First-principles data

U2YS2 [P-3m1, No. 164] by DFT (r2SCAN) → density ρ 10.08 g/cm³, energy relative to competing phases 257 meV per atom, crystal binding energy relative to isolated atoms 5.54 eV atom⁻¹, density of states at the Fermi level 0.88 per eV per atom
AlGd3O6 [Cmc21, No. 36] by DFT-PBE → density ρ 7.10 g/cm³, energy relative to competing phases 8 meV per atom, crystal binding energy relative to isolated atoms 6.67 eV atom⁻¹
Fe2NI [Pna21, No. 33] by r²SCAN+rVV10 → total magnetic moment per atom 0.0 Bohr magnetons per atom
AgGaI4 [I-4] by DFT (r2SCAN) → V/N 41 Å3/atom
CrF3 [Fddd, No. 70] by r²SCAN+U → enthalpy of formation -3.0 eV atom⁻¹; vs experiment: CrF3 (R-3c): formation enthalpy -1173 kJ/mol (298 K)
V3O5 [P-1, No. 2] by r²SCAN+U → density ρ 4.69 g/cm³, energy relative to competing phases -22 meV per atom; vs experiment: V3O5 (P2/c): density 4.73 g/cm³
GaTeI [P21/c, No. 14] by DFT-PBE → density ρ 4.43 g/cm³, energy relative to competing phases -28 meV per atom, crystal binding energy relative to isolated atoms 2.55 eV atom⁻¹; vs experiment: GaTeI (phase not stated): density 4.75 g/cm³
Ti4VAlTe2 [I4/mcm] by DFT (r2SCAN) → highest magnetic moment on any atom 1.41 Bohr magnetons, net magnetization 0.00 T, unsigned degree of spin polarisation at EF 0.0 %, energy change from FM to the most stable non-FM ordering -28 meV per magnetic atom
Pd9RuMn2 [Cmmm, No. 65] by DFT (r2SCAN) → enthalpy of formation -0.2 eV atom⁻¹
K2NiC2O6 [R-3m, No. 166] by r²SCAN+rVV10 → V/N 12 Å3/atom
Ba2Mn3ZnP4 [C222] by DFT (r2SCAN) → highest magnetic moment on any atom 3.86 Bohr magnetons, net magnetization 0.27 T
IrMnGe [Pnma, No. 62] by DFT (r2SCAN) → density ρ 11.64 g/cm³, energy relative to competing phases 7 meV per atom, crystal binding energy relative to isolated atoms 5.16 eV atom⁻¹, density of states at the Fermi level 0.22 per eV per atom
MgV6O7 [R3m] by r²SCAN+U → enthalpy of formation -2.2 eV atom⁻¹
AgNiCl3 [R3c] by DFT (r2SCAN) → total magnetic moment per atom 0.0 Bohr magnetons per atom
K2RuO4 [P-62m] by DFT (r2SCAN) → density ρ 3.69 g/cm³, energy relative to competing phases 36 meV per atom, crystal binding energy relative to isolated atoms 4.24 eV atom⁻¹
V2TiB2C [Pmmn, No. 59] by DFT (r2SCAN) → V/N 9 Å3/atom
CsLuCd3Te5 [R3m] by DFT (r2SCAN) → density ρ 5.78 g/cm³, crystal binding energy relative to isolated atoms 2.90 eV atom⁻¹
CdAs4 [P21/c, No. 14] by DFT (r2SCAN) → V/N 25 Å3/atom
Sn2Cs3I2Cl5 [I4/mmm, No. 139] by hybrid DFT (HSE06) → total magnetic moment per atom 0.0 Bohr magnetons per atom
GdSiTe3 [C2/m] by r²SCAN+rVV10 → V/N 34 Å3/atom
Au4In3Sn5 [P-4m2] by DFT (r2SCAN) → V/N 25 Å3/atom
NbBaO2N [Pmc21, No. 26] by DFT-PBE → density ρ 6.19 g/cm³, energy relative to competing phases -34 meV per atom, crystal binding energy relative to isolated atoms 6.35 eV atom⁻¹
WSb2O6 [Fmm2, No. 42] by r²SCAN+D4 → density ρ 6.94 g/cm³, energy relative to competing phases 16 meV per atom; vs experiment: WSb2O6 (tungstibite, P21212): density 6.9 g/cm³ (single crystal)
Ti2WC3 [P63/mmc] by DFT (r2SCAN) → enthalpy of formation -0.7 eV atom⁻¹
HfRaO3 [Pm-3m, No. 221] by DFT (r2SCAN) → density ρ 10.01 g/cm³, energy relative to competing phases -55 meV per atom, crystal binding energy relative to isolated atoms 6.84 eV atom⁻¹
PbPtF4 [I4/mcm] by DFT (r2SCAN) → density ρ 8.31 g/cm³, energy relative to competing phases 88 meV per atom, crystal binding energy relative to isolated atoms 3.88 eV atom⁻¹
KAuBr4 [C2/c] by r²SCAN+rVV10 → density ρ 4.94 g/cm³, crystal binding energy relative to isolated atoms 2.61 eV atom⁻¹; vs experiment: KAuBr4 (P21/c): density 4.84 g/cm³ (pycnometry)
VFeO3 [R-3, No. 148] by hybrid DFT (HSE06) → highest magnetic moment on any atom 3.93 Bohr magnetons, net magnetization 0.70 T, energy change from FM to the most stable non-FM ordering -152 meV per magnetic atom; vs experiment: VFeO3 (phase not stated): saturation moment per atom 0.03 μB (4.2 K, at 11 kG, weak net moment, vibrating coil magnetometer)
LuLi3P2 [P-3m1, No. 164] by DFT (r2SCAN) → enthalpy of formation -1.1 eV atom⁻¹
CdLu3 [P63/mmc, No. 194] by DFT (r2SCAN) → total magnetic moment per atom 0.1 Bohr magnetons per atom
Ag2MnTeO6 [P-31c] by DFT-PBE → total magnetic moment per atom 0.0 Bohr magnetons per atom
BaZr(BO3)2 [R-3m] by DD-r²SCANH with spin-orbit coupling → excess of the smallest direct bandgap over the fundamental bandgap at the DD-r2SCANH level 0.00 eV